Computed values

We ran r²SCAN on the (11-20) face of AgBr3 [#166] (12.5 Å slab) and found that its surface formation energy is 0.12 J/m².